DFT results

- rhombohedral Y₈Ga₃Se₄S (space group R3̄m): r2SCAN absorption cross section per particle volume (C_abs/V) for a small sphere immersed in water, 400 to 700 nm 21 μm²/μm³, absorption cross section per particle volume (C_abs/V) for a small sphere immersed in water, 700 to 1350 nm 9.7 μm²/μm³
- monoclinic C₃H₅N₄NaO₆ (space group P2₁/c): r2SCAN+rVV10 mean net atomic charge of Na from Bader analysis 0.90 e, mean net atomic charge of C from Bader analysis 0.64 e, mean net atomic charge of O from Bader analysis -0.59 e, mean net atomic charge of N from Bader analysis -0.24 e, mean net atomic charge of H from Bader analysis 0.33 e
- cubic HoAuPb (space group F4̄3m), gold-197 Mössbauer spectra: r2SCAN QS(Au) 0.00 mm/s
- hexagonal Sm₃CuGeS₇ (space group P6₃): r2SCAN (remark: 4f levels left out) E_hull 0.0 meV atom⁻¹, ρ_calc 5.28 g cm⁻³; vs measured: density = 5.382 g/cm³ (hexagonal, calculated from X-ray cell)
- triclinic C₁₃H₅Cl₄N₂S (space group P1̄): r2SCAN+rVV10 elastic modulus c45 -0.1 GPa, elastic modulus c46 -0.6 GPa, elastic modulus c56 -0.3 GPa
- hexagonal ScPdSn (space group P6̄2m): r2SCAN average interband ε₂ between 800 and 2500 nm 21
- cubic CaMgCu₄ (space group F4̄3m): r2SCAN mean net atomic charge of Ca from Bader analysis 1.29 e, mean net atomic charge of Mg from Bader analysis 1.47 e, mean net atomic charge of Cu from Bader analysis -0.69 e
- ScCu2AgGa2 (space group P-3m1): r2SCAN intensity reflection coefficient at 450 nm 49 %, intensity reflection coefficient at 550 nm 55 %, intensity reflection coefficient at 633 nm 62 %, intensity reflection coefficient at 650 nm 65 %
- rhombohedral Pr₂Rh₃Si (space group R3̄m): r2SCAN E_f -0.9 eV/atom
- Na2ZnU2(C2O4)6·4H2O (space group P-1): HSE06 calculated E_g (direct) 3.33 eV
- Y3CuGa12 (space group P4/mmm): r2SCAN n(Y 4d) per atom summed over filled states 2.4, mean energy of the filled yttrium 4d states measured from the Fermi level -2.64 eV, n(Cu 3d) per atom summed over filled states 9.7, mean energy of the filled copper 3d states measured from the Fermi level -3.40 eV, n(Ga 4s) per atom summed over filled states 1.1, mean energy of the filled gallium 4s states measured from the Fermi level -6.04 eV
- hexagonal Mn₅Ge₃B (space group P6₃/mcm): r2SCAN logarithmic volume derivative of the magnetic moment 0.84, B 136 GPa